Simulation summary

Q: What does MACE-MPA-0 (machine-learned potential) give for CrTiN2 [P4/mmm] (ε_biax = -2.4% in the (110) plane)?
A: The ΔE vs. the undeformed cell is 17.19 meV/atom and the average of the two in-plane principal stresses (tension taken as positive) is -14.89 GPa.

Q: What does r2SCAN meta-GGA give for Pd4Se3S5 [R3] (+1% biaxial strain in the (10-10) plane)?
A: The ΔE vs. the undeformed cell is 0.613 meV/atom and the average of the two in-plane principal stresses (tension taken as positive) is 0.685 GPa.

Q: What does PET-OMAD-S (machine-learned potential) give for chalcopyrite NaPN2 [I-42d] (-0.8% biaxial strain in the (001) plane)?
A: The ΔE vs. the undeformed cell is 0.954 meV/atom and the average of the two in-plane principal stresses (tension taken as positive) is -1.757 GPa.

Q: What does PET-OMAD-S (machine-learned potential) give for Ca2NCl [R-3m] (-1% uniaxial strain along [0001])?
A: The ΔE vs. the undeformed cell is 0.565 meV/atom and the uniaxial tensile stress (negative in compression) is -0.956 GPa.

Q: What does DFT-LDA give for NaKH2 [P4/mmm] (shear strain of +3% between the [110] and [001] directions)?
A: The ΔE vs. the undeformed cell is 0.695 meV/atom and the τ is 0.434 GPa.

Q: What does GGA-PBEsol give for Ga3PAs2 [Imm2] (shear strain of +1.12% between the [010] and [100] directions)?
A: The ΔE vs. the undeformed cell is 0.271 meV/atom and the τ is 0.362 GPa.

Task: estimate the DFT-LDA result for SnPb4Se5 [I4/mmm] (shear strain of +0.75% between the [100] and [001] directions).
Answer: ΔE vs. the undeformed cell 0.084 meV/atom and τ 0.131 GPa

Q: What does GGA-PBEsol give for SnSi5C6 [P3m1] (ε_biax = -0.75% in the (10-10) plane)?
A: The ΔE vs. the undeformed cell is 2.012 meV/atom and the average of the two in-plane principal stresses (tension taken as positive) is -3.787 GPa.

Task: estimate the MACE-MPA-0 (machine-learned potential) result for MgGeN2 [P3m1] (+1.5% uniaxial deformation along [0001]).
Answer: ΔE vs. the undeformed cell 2.067 meV/atom and uniaxial tensile stress (negative in compression) 3.531 GPa

Task: estimate the PET-OMat-S (machine-learned potential) result for Co2TaZr2Si3 [Cmc2_1] ((001) plane strained biaxially by +1.6%, remaining dimensions unchanged).
Answer: ΔE vs. the undeformed cell 9.135 meV/atom and average of the two in-plane principal stresses (tension taken as positive) 5.939 GPa

Task: estimate the PET-OMAD-S (machine-learned potential) result for Ta2PbO6 [Pnma] ([001] axis strained by +1.6%, remaining dimensions unchanged).
Answer: ΔE vs. the undeformed cell 2.185 meV/atom and uniaxial tensile stress (negative in compression) 3.222 GPa

Task: estimate the PBE+D3(BJ) result for TiPt2Se6 [P-3m1] (+2.4% biaxial strain in the (0001) plane).
Answer: ΔE vs. the undeformed cell 11.66 meV/atom and average of the two in-plane principal stresses (tension taken as positive) 3.735 GPa

Task: estimate the MACE-MPA-0 (machine-learned potential) result for Co5Rh2Ru2Ta3 [Pmm2] (ε_biax = -3% in the (001) plane).
Answer: ΔE vs. the undeformed cell 29.47 meV/atom and average of the two in-plane principal stresses (tension taken as positive) -12.47 GPa

Q: What does GFN1-xTB (tight binding) give for VTiN2 [Pmm2] (ε_biax = -1% in the (010) plane)?
A: The ΔE vs. the undeformed cell is 1.847 meV/atom and the average of the two in-plane principal stresses (tension taken as positive) is -3.881 GPa.

Task: estimate the PET-OMat-S (machine-learned potential) result for rutile SnO2 [P4_2/mnm] (-3% uniaxial deformation along [001]).
Answer: ΔE vs. the undeformed cell 10.66 meV/atom and uniaxial tensile stress (negative in compression) -9.087 GPa

Q: What does GGA-PBE give for Li2ClF [P4/mmm] ([100] axis strained by +3%, remaining dimensions unchanged)?
A: The ΔE vs. the undeformed cell is 2.309 meV/atom and the uniaxial tensile stress (negative in compression) is 2.228 GPa.

Q: What does WC give for SiGe2N4 [I-42d] (ε_biax = -1.5% in the (001) plane)?
A: The ΔE vs. the undeformed cell is 3.694 meV/atom and the average of the two in-plane principal stresses (tension taken as positive) is -3.561 GPa.

Task: estimate the GGA-PBEsol result for Co4GeSi3 [R3] (+2% uniaxial strain along [11-20], other dimensions held).
Answer: ΔE vs. the undeformed cell 4.729 meV/atom and uniaxial tensile stress (negative in compression) 7.047 GPa

Task: estimate the PET-OMat-S (machine-learned potential) result for Al6As2PSb3 [Cm] (shear strain of +2.25% between the [100] and [010] directions).
Answer: ΔE vs. the undeformed cell 1.394 meV/atom and τ 0.773 GPa

Q: What does PET-OMat-S (machine-learned potential) give for TaNbTiN3 [P-6m2] (+2% uniaxial strain along [11-20], other dimensions held)?
A: The ΔE vs. the undeformed cell is 6.900 meV/atom and the uniaxial tensile stress (negative in compression) is 10.26 GPa.

Task: estimate the DFT-LDA result for Ga4TeSeS2 [P3m1] (ε_biax = +0.8% in the (0001) plane).
Answer: ΔE vs. the undeformed cell 1.071 meV/atom and average of the two in-plane principal stresses (tension taken as positive) 0.888 GPa

Task: estimate the GGA-PBEsol result for WSiGe [P3_212] (-1.5% uniaxial deformation along [0001]).
Answer: ΔE vs. the undeformed cell 3.247 meV/atom and uniaxial tensile stress (negative in compression) -4.979 GPa

Task: estimate the SCAN result for AlGaN2 [P4/mmm] (ε_biax = -0.8% in the (001) plane).
Answer: ΔE vs. the undeformed cell 1.586 meV/atom and average of the two in-plane principal stresses (tension taken as positive) -4.095 GPa

Task: estimate the MACE-MPA-0 (machine-learned potential) result for EuGd2O3 [Imm2] (+3% uniaxial deformation along [100]).
Answer: ΔE vs. the undeformed cell 4.343 meV/atom and uniaxial tensile stress (negative in compression) 2.332 GPa